{"compound": "a Si dangling bond (backed by two C and one N) near the interface of nitrided SiO2 on 4H-SiC(11-20)", "system": "0.6 Å into the 4H-SiC from interface 1, total charge 0, reaction: Si• + HF → Si-F + H", "method": "RPBE + transition-state theory with a kT/h prefactor", "remark": "one path at one site in one model; not checked against measurements", "log10 of the zero-point-corrected forward rate per second (at 125 °C)": 6.7, "log10 of the zero-point-corrected forward rate per second (at 400 °C)": 9.5}
{"compound": "aqueous cleavage of the Ga-O bond of Ga(OH)2(H2O)-OIn(OH)2(H2O) (a cluster model of an oxide of In, Ga, Zn or Sn, such as IGZO or ITO) by HF2⁻", "system": "plus 3 explicit H2O, etchant conc. 1 M, route beginning with attachment of the incoming group to the metal", "method": "r2SCAN-D4/SMD//B3LYP-D4", "remark": "this method missed its lab check; includes the metal's uptake of water; the metal may hold too few waters; forms with a further bridge, which can be much lower, were left out", "Gibbs energy of the reactant complex relative to the separated reactants (25 °C) [kJ/mol]": -65.8, "Gibbs energy of the first transition state relative to the separated reactants (Ga-F forms, 25 °C) [kJ/mol]": -51.9, "Gibbs energy of the first intermediate relative to the separated reactants (with the bond whole and a new group other than water on the metal, 25 °C) [kJ/mol]": -51.9, "Gibbs energy of the second transition state relative to the separated reactants (Ga-F forms, 25 °C) [kJ/mol]": -48.0, "Gibbs energy of the second intermediate relative to the separated reactants (with the bond whole and a new group other than water on the metal, 25 °C) [kJ/mol]": -64.4, "Gibbs energy of the product complex relative to the separated reactants (25 °C) [kJ/mol]": -47.0}
{"compound": "shorted FeCAP made of (111)-oriented Pca21 Hf0.5Zr0.5O2 and Ru(0001) electrodes", "system": "6 cation planes thick, ordered alloy, hcp Ru strained to fit the film, abrupt single-domain model, polarization counted from cubic fluorite, with 1/2 N added for each outermost cation at its top interface, polarized away from the top interface, at the interface that the polarization points toward", "method": "r2SCAN+rVV10", "remark": "not checked against measurements", "areal density of contacts from the film's Hf to the electrode's Ru [per nm²]": 13.3, "shortest length of contacts from the film's Hf to the electrode's Ru [Å]": 3.01, "mean length of contacts from the film's Hf to the electrode's Ru [Å]": 3.31}
{"compound": "pristine amorphous InGaZnO4 surface", "system": "etch step *In + *OH + HBr(g) → *In-Br + H2O(g) (HBr turning OH into H2O, with its Br going to In; once the site has reacted with 1 HBr), periodic surface cell, 1.16 nm² in area", "method": "HSE06-D3(BJ)//r2SCAN+rVV10", "remark": "not checked against measurements; one patch of a glass that a learned potential made; the reference surface relaxed to a lower form", "adsorption energy before reaction (negative if bound) [eV]": -0.69}